Computed values

formula, space group, system, method, result
ZnCd4Se5, No. 82, (001) plane strained biaxially by -1.2%, r²SCAN, calculated energy band gap 1.13 eV
VMo2Si2, No. 127, (001) plane strained biaxially by -1.2%, TM, electronic DOS in a window of about ±0.2 eV centered on the Fermi energy 0.807 states/eV per atom